formula; case; functional; remark; result
clean Ti(0001); ordered monolayer of the amine C10H6F17N (R-NH2 → RNH2*, R = 1H,1H,2H,2H-perfluorodecyl), Γ = 3.37 molecules nm⁻², 1/cell; rev-vdW-DF2; "this kind of calculation missed its lab check; r2SCAN+rVV10's magnetism here may be an artefact; such changes were mostly too negative; without spin, though the layer may be magnetic"; ΔΦ -1.25 eV
clean Ir(111); ordered monolayer of the sulfonic acid C12H26O3S (R-SO3H → RSO3* + ½ H2, R = dodecyl), Γ = 5.24 molecules nm⁻², 1/cell; rev-vdW-DF2; "this kind of calculation missed its lab check; such changes were mostly too negative"; ΔΦ -3.49 eV
bare tetragonal SrTiO3(001), SrO-ended; ordered monolayer of the alcohol C18H38O (R-OH → RO* + H*, R = octadecyl, H* on a surface anion), Γ = 4.95 molecules nm⁻², 3/cell; r2SCAN+rVV10 on rev-vdW-DF2 geometries; "this kind of calculation missed its lab check; such changes were mostly too negative"; coating-induced vacuum level shift without band bending 2.01 eV
bare GaN(10-10); ordered monolayer of the phosphonic acid C11H25O3P (R-PO(OH)2 → RPO3H* + H*, R = undecyl, H* on a surface anion), 4.06 molecules per nm², 2 per cell; BEEF-vdW on rev-vdW-DF2 geometries; "this kind of calculation missed its lab check; such changes were mostly too negative; protons moved, so the layer isn't quite the equation's product"; coating-induced vacuum level shift without band bending 0.67 eV
bare AlN(10-10); ordered monolayer of the phosphonic acid C11H23O3P (R-PO(OH)2 → RPO3H* + H*, R = undec-10-enyl, H* on a surface anion), 4.32 molecules per nm², 2 per cell; BEEF-vdW on rev-vdW-DF2 geometries; "this kind of calculation missed its lab check; such changes were mostly too negative; protons moved, so the layer isn't quite the equation's product; the molecules pull a cation off the surface, and may etch it"; coating-induced vacuum level shift without band bending -0.84 eV
clean Pt(111); ordered monolayer of the phosphonic acid C8H19O3P (R-PO(OH)2 → RPO3* + H2, R = octyl), Γ = 3.75 molecules nm⁻², 1/cell; r2SCAN+rVV10 on rev-vdW-DF2 geometries; "this kind of calculation missed its lab check; such changes were mostly too negative"; ΔΦ -1.34 eV
4H-SiC(0001), with one OH on each top Si atom; ordered monolayer of the silanetriol C6H8O3Si (O-H* + R-Si(OH)3 → O-Si(OH)2R* + H2O, R = phenyl), 4.07 molecules per nm², 2 per cell; BEEF-vdW on rev-vdW-DF2 geometries; "this kind of calculation missed its lab check; on the hexagonally stacked one of this polytype's two terraces; such changes were mostly too negative; the silanes aren't cross-linked; the uncoated slab has two close forms, which differ in work function"; coating-induced vacuum level shift without band bending -0.09 eV
clean Ni(111); ordered monolayer of the phosphonic acid C6H7O3P (R-PO(OH)2 → RPO3H* + ½ H2, R = phenyl), Γ = 3.85 molecules nm⁻², 2/cell; r2SCAN+rVV10 on rev-vdW-DF2 geometries; "this kind of calculation missed its lab check; such changes were mostly too negative"; ΔΦ -1.82 eV
clean (100) facet of TiN; ordered monolayer of the carboxylic acid C8H8O2 (R-COOH → RCOO* + ½ H2, R = benzyl), Γ = 3.2 molecules nm⁻², 2/cell; BEEF-vdW on rev-vdW-DF2 geometries; "this kind of calculation missed its lab check; such changes were mostly too negative"; ΔΦ 0.38 eV
bare MgO(100); ordered monolayer of C6H6O (R-OH → RO* + H*, R = phenyl, H* on a surface anion), 3.25 molecules per nm², 2 per cell; BEEF-vdW on rev-vdW-DF2 geometries; "this kind of calculation missed its lab check; such changes were mostly too negative; protons moved, so the layer isn't quite the equation's product"; coating-induced vacuum level shift without band bending 0.65 eV
bare Ta(110); ordered monolayer of the alcohol C12H26O (R-OH → RO* + ½ H2, R = dodecyl), 3.72 molecules per nm², 2 per cell; optB88-vdW on rev-vdW-DF2 geometries; "this kind of calculation missed its lab check; such changes were mostly too negative; noisy by about 0.05 eV"; ΔΦ -2.08 eV
pristine (001) surface of β-Mo2N; ordered monolayer of the phosphonic acid C8H19O3P (R-PO(OH)2 → RPO3H* + ½ H2, R = octyl), Γ = 3.69 molecules nm⁻², 2/cell; optB88-vdW on rev-vdW-DF2 geometries; "this kind of calculation missed its lab check; r2SCAN+rVV10's magnetism here may be an artefact; such changes were mostly too negative; noisy by about 0.05 eV; protons moved, so the layer isn't quite the equation's product"; ΔΦ -1.14 eV
pristine (110) surface of rutile SnO2; ordered monolayer of the alcohol C12H26O (R-OH → RO* + H*, R = dodecyl, H* on a surface anion), Γ = 4.66 molecules nm⁻², 2/cell; optB88-vdW on rev-vdW-DF2 geometries; "this kind of calculation missed its lab check; sensitive to the slab's thickness; such changes were mostly too negative; protons moved, so the layer isn't quite the equation's product"; coating-induced vacuum level shift without band bending -2.13 eV
clean Al(111); ordered monolayer of the phosphonic acid C2H7O3P (R-PO(OH)2 → RPO3H* + ½ H2, R = ethyl), Γ = 3.63 molecules nm⁻², 1/cell; optB88-vdW on rev-vdW-DF2 geometries; "this kind of calculation missed its lab check; such changes were mostly too negative; noisy by about 0.05 eV; a thicker slab binds a little more weakly"; ΔΦ -1.63 eV
clean Cu(111); ordered monolayer of the alcohol C10H5F17O (R-OH → RO* + ½ H2, R = 1H,1H,2H,2H-perfluorodecyl), Γ = 3.64 molecules nm⁻², 2/cell; rev-vdW-DF2; "this kind of calculation missed its lab check; such changes were mostly too negative"; ΔΦ 0.73 eV
Si(111), with one OH on each top Si atom; ordered monolayer of the silanetriol C18H40O3Si (O-H* + R-Si(OH)3 → O-Si(OH)2R* + H2O, R = octadecyl), Γ = 3.91 molecules nm⁻², 2/cell; optB88-vdW on rev-vdW-DF2 geometries; "this kind of calculation missed its lab check; such changes were mostly too negative; the silanes aren't cross-linked"; coating-induced vacuum level shift without band bending 0.17 eV
bare wurtzite ZnO(10-10); ordered monolayer of the carboxylic acid C8H8O2 (R-COOH → RCOO* + H*, R = benzyl, H* on a surface anion), 2.39 molecules per nm², 2 per cell; rev-vdW-DF2; "this kind of calculation missed its lab check; such changes were mostly too negative"; coating-induced vacuum level shift without band bending -1.14 eV
α-Al2O3 (surface orientation (1-102), no adsorbates); ordered monolayer of the phosphonic acid C10H6F17O3P (R-PO(OH)2 → RPO3H* + H*, R = 1H,1H,2H,2H-perfluorodecyl, H* on a surface anion), Γ = 2.05 molecules nm⁻², 1/cell; optB88-vdW on rev-vdW-DF2 geometries; "this kind of calculation missed its lab check; such changes were mostly too negative"; coating-induced vacuum level shift without band bending 0.61 eV
clean Au(111); ordered monolayer of the phosphonic acid C11H25O3P (R-PO(OH)2 → RPO3H* + ½ H2, R = undecyl), Γ = 3.92 molecules nm⁻², 2/cell; rev-vdW-DF2; "this kind of calculation missed its lab check; such changes were mostly too negative; without the herringbone reconstruction"; ΔΦ -0.61 eV
α-quartz SiO2(10-10) with 7.6 vicinal silanols per nm²; ordered monolayer of the silanetriol C10H7F17O3Si (O-H* + R-Si(OH)3 → O-Si(OH)2R* + H2O, R = 1H,1H,2H,2H-perfluorodecyl), Γ = 2.55 molecules nm⁻², 2/cell; r2SCAN+rVV10 on rev-vdW-DF2 geometries; "this kind of calculation missed its lab check; such changes were mostly too negative; the silanes aren't cross-linked"; coating-induced vacuum level shift without band bending 0.22 eV
pristine (110) surface of rutile TiO2; ordered monolayer of the thiol C6HF5S (R-SH → RS* + H*, R = pentafluorophenyl, H* on a surface anion), Γ = 2.61 molecules nm⁻², 1/cell; BEEF-vdW on rev-vdW-DF2 geometries; "this kind of calculation missed its lab check; sensitive to the slab's thickness; such changes were mostly too negative"; coating-induced vacuum level shift without band bending 0.50 eV
bare RuO2(110); ordered monolayer of the thiol C8H18S (R-SH → RS* + H*, R = octyl, H* on a surface anion), 2.55 molecules per nm², 1 per cell; rev-vdW-DF2; "this kind of calculation missed its lab check; r2SCAN+rVV10's magnetism here may be an artefact; such changes were mostly too negative; without spin, though the layer may be magnetic"; ΔΦ -0.85 eV
bare CoSi2(111), ending in a Si-Co-Si trilayer; ordered monolayer of the amine C12H27N (R-NH2 → RNH2*, R = dodecyl), Γ = 3.28 molecules nm⁻², 2/cell; BEEF-vdW on rev-vdW-DF2 geometries; "this kind of calculation missed its lab check; such changes were mostly too negative"; ΔΦ -2.81 eV
clean Rh(111); ordered monolayer of the phosphonic acid C18H39O3P (R-PO(OH)2 → RPO3* + H2, R = octadecyl), Γ = 3.22 molecules nm⁻², 1/cell; optB88-vdW on rev-vdW-DF2 geometries; "this kind of calculation missed its lab check; such changes were mostly too negative; noisy by about 0.05 eV"; ΔΦ -0.77 eV
bare NiAl(110); ordered monolayer of the phosphonic acid C11H26NO3P (R-PO(OH)2 → RPO3H* + ½ H2, R = 11-aminoundecyl), 4.33 molecules per nm², 1 per cell; rev-vdW-DF2; "this kind of calculation missed its lab check; such changes were mostly too negative"; ΔΦ -2.87 eV
clean W(110); ordered monolayer of the carboxylic acid C7HF5O2 (R-COOH → RCOO* + ½ H2, R = pentafluorophenyl), Γ = 3.54 molecules nm⁻², 2/cell; rev-vdW-DF2; "this kind of calculation missed its lab check; such changes were mostly too negative; a carboxylate has bent over, and binds through its carbon too"; ΔΦ -0.07 eV
clean Co(0001); ordered monolayer of the carboxylic acid C7HF5O2 (R-COOH → RCOO* + ½ H2, R = pentafluorophenyl), Γ = 3.17 molecules nm⁻², 2/cell; r2SCAN+rVV10 on rev-vdW-DF2 geometries; "this kind of calculation missed its lab check; such changes were mostly too negative"; ΔΦ 0.01 eV
bare RuAl(110); ordered monolayer of the phosphonic acid C8H19O3P (R-PO(OH)2 → RPO3H* + ½ H2, R = octyl), 3.99 molecules per nm², 1 per cell; BEEF-vdW on rev-vdW-DF2 geometries; "this kind of calculation missed its lab check; r2SCAN+rVV10's magnetism here may be an artefact; such changes were mostly too negative"; ΔΦ -0.95 eV
clean (100) facet of TiC; ordered monolayer of the thiol C4H10S (R-SH → RS* + ½ H2, R = butyl), Γ = 3.57 molecules nm⁻², 1/cell; rev-vdW-DF2; "this kind of calculation missed its lab check; such changes were mostly too negative"; ΔΦ -1.76 eV
pristine (110) surface of rutile GeO2; ordered monolayer of the amine C10H6F17N (R-NH2 → RNH2*, R = 1H,1H,2H,2H-perfluorodecyl), Γ = 2.8 molecules nm⁻², 1/cell; r2SCAN+rVV10 on rev-vdW-DF2 geometries; "this kind of calculation missed its lab check; sensitive to the slab's thickness; such changes were mostly too negative"; coating-induced vacuum level shift without band bending -1.42 eV